Computed values

LAK gives hexagonal ScZr5 [#189] a N(E) within ~0.2 eV of EF of 0.675 states/eV per atom.